At the rev-vdW-DF2 level, the band of the rock of CH3 bonded to Si (the 3rd highest in wavenumber of 3 such; 4 modes per cell) on amorphous SiO2 surface with 2.1 trimethylsiloxy and 2.1 OH groups per nm² (A_cell = 1.5 nm²) (remark: not checked against measurements; one small patch, and a learned potential made the glass) shows an infrared intensity (per cell, field normal to the surface) of 0.1 km/mol. At the PBEsol level, the band of the skeletal bend at C bonded to three C and Hf (mixed with the motion of the slab's own bonds; the lower in wavenumber of 2 such; 2 modes per cell) at the reacting site after the step Si-H* + Hf(MeCp)2Me(OMe) → Si-Hf(MeCp)2(OMe)* + CH4 on Si(100)-(2×1), with one H on each dimer atom (1.2 nm² cell) (remark: not checked against measurements; the product may have lower forms; less sure, as it couples to atoms that were held) shows an infrared intensity (per cell, field normal to the surface) of 0.2 km/mol.